Calculated properties

Q: What does PET-MAD-S 1.6+D3(BJ) (machine-learned potential) give for HgB₂C₈N₈ (P3̄m1, #164) (under 1.5 GPa pressure)?
A: The volume per atom is 15.5 Å3/atom.

Task: estimate the PET-MAD-S 1.6+D3(BJ) (machine-learned potential) result for BAl₆P₂As₅ (Imm2, #44) (+1% (001) biaxial strain).
Answer: volume per atom 20.8 Å3/atom

Q: What does SCAN give for V₂N (P4₂/mnm, #136)?
A: The volume per atom is 10.5 Å3/atom.

Q: What does r2SCAN meta-GGA give for GeC (P3m1, #156)?
A: The volume per atom is 11.9 Å3/atom.